[LAK on r2SCAN geometries] amorphous InGaZnO_x (In/Ga/Zn molar ratio 3/1/2), In atom (bonded to 5 O and 1 H; to 5 O without the defect; 2.29 Å from the defect) at an O vacancy holding one H (charge +1; as H on metal; the missing O was bonded to 4 In; nearest metals In at 2.0 Å, In at 2.3 Å, In at 2.4 Å, In at 2.4 Å and In at 3.4 Å) (remark: such values missed their lab check, which had only other elements; a learned potential made the glass; the structure isn't a minimum in HSE06; includes a lasting rearrangement of the glass): ¹¹⁵In nuclear quadrupole coupling constant (C_Q) = -168 MHz
[LAK on r2SCAN geometries] amorphous InGaZnO_x (In/Ga/Zn molar ratio 1/3/2), In atom (bonded to 6 O; 3.51 Å from the defect) at an O vacancy (charge 0; the missing O was bonded to 1 In and 2 Ga; nearest metals Ga at 1.5 Å, Ga at 1.6 Å, In at 2.7 Å, Zn at 3.3 Å and In at 3.5 Å) (remark: such values missed their lab check, which had only other elements; a learned potential made the glass): ¹¹⁵In nuclear quadrupole coupling constant (C_Q) = 92 MHz
[r2SCAN with semicore states] amorphous form of InGaZnO4, In atom (bonded to 5 O at 2.03 to 2.24 Å), melt-quench model no. 3, without defects (remark: such values missed their lab check, which had only other elements; a learned potential made the glass): ¹¹⁵In nuclear quadrupole coupling constant (C_Q) = -305 MHz
[LAK on r2SCAN geometries] amorphous In-Ga-Zn oxide (In:Ga:Zn = 10:1:1), In atom (neighbours O at 2.04, 2.13, 2.19 and 2.38 Å; H at 1.73 Å; nearest metal Zn at 3.15 Å; 1.73 Å from the defect) at interstitial H (charge -1; as H on metal; nearest metals In at 1.7 Å, In at 2.2 Å, Zn at 2.3 Å, Zn at 3.4 Å and In at 3.5 Å) (remark: such values missed their lab check, which had only other elements; a learned potential made the glass; usually not the lowest form at this charge; includes a lasting rearrangement of the glass): ¹¹⁵In nuclear quadrupole coupling constant (C_Q) = -290 MHz, quadrupolar asymmetry parameter ηQ = 0.74
[r2SCAN] amorphous In-Ga-Zn oxide (In:Ga:Zn = 4:2:3), In atom (bonded to 5 O; to 6 O without the defect; 2.47 Å from the defect) at an O vacancy holding two H (charge +2; as one H on metal and a hydroxyl; the missing O was bonded to 3 In; nearest metals In at 2.1 Å, In at 2.5 Å, Zn at 2.8 Å, In at 2.9 Å and Zn at 3.4 Å) (remark: such values missed their lab check, which had only other elements; a learned potential made the glass): ¹¹⁵In nuclear quadrupole coupling constant (C_Q) = 272 MHz, quadrupolar asymmetry parameter ηQ = 0.57
[r2SCAN] amorphous In-Ga oxide (In:Ga = 2:1), In atom (bonded to 5 O; 3.19 Å from the defect) at interstitial H (charge +1; as a hydroxyl; nearest metals Ga at 2.4 Å, In at 2.7 Å, Ga at 2.8 Å, Ga at 3.0 Å and In at 3.2 Å) (remark: such values missed their lab check, which had only other elements; a learned potential made the glass): ¹¹⁵In nuclear quadrupole coupling constant (C_Q) = -207 MHz, quadrupolar asymmetry parameter ηQ = 0.81
[LAK on r2SCAN geometries] amorphous In-Ga-Zn oxide (In:Ga:Zn = 3:1:1), In atom (bonded to 5 O; 3.03 Å from the defect) at interstitial H (charge +1; as a hydroxyl; nearest metals In at 2.6 Å, In at 2.7 Å, In at 2.8 Å, Ga at 2.8 Å and In at 3.0 Å) (remark: such values missed their lab check, which had only other elements; a learned potential made the glass): ¹¹⁵In nuclear quadrupole coupling constant (C_Q) = -186 MHz
[r2SCAN] amorphous InGaZnO_x (In/Ga/Zn molar ratio 5/1/3), In atom (bonded to 5 O; 3.42 Å from the defect) at an O vacancy (charge +2; the missing O was bonded to 3 In and 1 Ga; nearest metals In at 2.3 Å, In at 2.3 Å, Ga at 2.5 Å, In at 2.6 Å and In at 3.4 Å) (remark: such values missed their lab check, which had only other elements; a learned potential made the glass): ¹¹⁵In nuclear quadrupole coupling constant (C_Q) = -374 MHz, quadrupolar asymmetry parameter ηQ = 0.51
[LAK on r2SCAN geometries] amorphous form of In2O3, In atom (bonded to 5 O; 3.84 Å from the defect) at an O vacancy holding one H (charge +1; as H on metal; the missing O was bonded to 4 In; nearest metals In at 2.0 Å, In at 2.1 Å, In at 2.4 Å, In at 2.4 Å and In at 3.7 Å) (remark: such values missed their lab check, which had only other elements; a learned potential made the glass): ¹¹⁵In nuclear quadrupole coupling constant (C_Q) = 181 MHz
[r2SCAN] amorphous InGaZnO_x (In/Ga/Zn molar ratio 4/1/1), In atom (bonded to 5 O; 3.54 Å from the defect) at interstitial H (charge -1; as a hydroxyl; nearest metals Ga at 2.5 Å, Zn at 2.7 Å, In at 2.7 Å, Zn at 3.1 Å and In at 3.2 Å) (remark: such values missed their lab check, which had only other elements; a learned potential made the glass; it may ionize in a larger cell; metals trap two of the electrons, and in HSE06 such forms are almost never as stable as charge +1): ¹¹⁵In nuclear quadrupole coupling constant (C_Q) = -238 MHz, quadrupolar asymmetry parameter ηQ = 0.84
[HSE06 on r2SCAN geometries] amorphous InGaZnO_x (In/Ga/Zn molar ratio 2/1/1), In atom (with a share of the trapped electrons; neighbours O at 2.09, 2.20, 2.21 and 2.30 Å; nearest metal In at 2.90 Å; 2.8 Å from the defect) at an O vacancy holding one H (charge -1; as H on metal; the missing O was bonded to 3 In and 1 Zn; nearest metals Zn at 1.9 Å, In at 2.2 Å, In at 2.2 Å, In at 2.8 Å and Zn at 3.5 Å) (remark: such values missed their lab check, which had only other elements; a learned potential made the glass; it may ionize in a larger cell; metals trap two of the electrons, and in HSE06 such forms are almost never as stable as charge +1): ¹¹⁵In nuclear quadrupole coupling constant (C_Q) = 393 MHz, quadrupolar asymmetry parameter ηQ = 0.16
[HSE06 on r2SCAN geometries] amorphous InGaZnO_x (In/Ga/Zn molar ratio 2/1/2), In atom (bonded to 6 O; 3.92 Å from the defect) at interstitial H (charge -1; as H on metal; nearest metals In at 1.9 Å, In at 2.0 Å, Zn at 3.1 Å, Zn at 3.2 Å and In at 3.3 Å) (remark: such values missed their lab check, which had only other elements; a learned potential made the glass; the structure isn't a minimum in HSE06; usually not the lowest form at this charge; the sign means little, as η is near 1): ¹¹⁵In nuclear quadrupole coupling constant (C_Q) = -158 MHz
[r2SCAN] amorphous In-Ga-O with In:Ga = 3:1, In atom (bonded to 6 O; 3.92 Å from the defect) at interstitial H (charge -1; as H on metal; nearest metals Ga at 1.5 Å, Ga at 3.0 Å, In at 3.0 Å, Ga at 3.1 Å and Ga at 3.2 Å) (remark: such values missed their lab check, which had only other elements; a learned potential made the glass; usually not the lowest form at this charge; the sign means little, as η is near 1): ¹¹⁵In nuclear quadrupole coupling constant (C_Q) = 153 MHz, quadrupolar asymmetry parameter ηQ = 0.94
[HSE06 on r2SCAN geometries] amorphous In-Zn-O with In:Zn = 1:1, In atom (bonded to 6 O; to 5 O without the defect; 2.91 Å from the defect) at interstitial H (charge +1; as a hydroxyl; nearest metals In at 2.5 Å, In at 2.6 Å, In at 2.9 Å, In at 3.2 Å and Zn at 3.2 Å) (remark: such values missed their lab check, which had only other elements; a learned potential made the glass; includes a lasting rearrangement of the glass): ¹¹⁵In nuclear quadrupole coupling constant (C_Q) = -252 MHz
[r2SCAN] amorphous In-Zn-O with In:Zn = 2:1, In atom (bonded to 6 O; 3.52 Å from the defect) at an O vacancy holding two H (charge 0; as two H on metals; the missing O was bonded to 4 In; nearest metals In at 2.1 Å, In at 2.2 Å, In at 2.7 Å, In at 3.0 Å and In at 3.5 Å) (remark: such values missed their lab check, which had only other elements; a learned potential made the glass; the structure isn't a minimum in HSE06): ¹¹⁵In nuclear quadrupole coupling constant (C_Q) = -230 MHz, quadrupolar asymmetry parameter ηQ = 0.88
[r2SCAN] amorphous In-Ga-Zn oxide (In:Ga:Zn = 1:1:2), In atom (bonded to 6 O; 3.86 Å from the defect) at an O vacancy (charge 0; the missing O was bonded to 2 Ga and 1 Zn; nearest metals Ga at 1.6 Å, Ga at 1.6 Å, Zn at 2.4 Å, Zn at 3.2 Å and Zn at 3.6 Å) (remark: such values missed their lab check, which had only other elements; a learned potential made the glass): ¹¹⁵In nuclear quadrupole coupling constant (C_Q) = -242 MHz, quadrupolar asymmetry parameter ηQ = 0.83